DFT results

MoReS₂Te₂ in No. 44, +2% (001) biaxial strain | DFT (PBEsol) | cell volume per atom 22 Å3/atom
Mn6AlGaC2 in Fm-3m, +0.8% uniaxial strain along [111] | DFT (PBE) | cell volume per atom 11 Å3/atom
bismuth tellurochloride (BiTeCl) in No. 186 | DFT-LDA | cell volume per atom 31 Å3/atom
NbW2Mo in Pm, at 4 GPa | r2SCAN meta-GGA | cell volume per atom 16 Å3/atom
KLaO₆Zr₂ in No. 38 | SevenNet-l3i5 (machine-learned potential) | cell volume per atom 15 Å3/atom
Cl₄Li₂Mn in No. 69 | DFT (PBE) | cell volume per atom 20 Å3/atom
C₂NbTa in No. 187, at p = 20 GPa | PET-OMAD-S (machine-learned potential) | cell volume per atom 12 Å3/atom
AsGaIn₂N₂ in No. 156, -1% uniaxial deformation along [0001] | DFT (PBE) | cell volume per atom 18 Å3/atom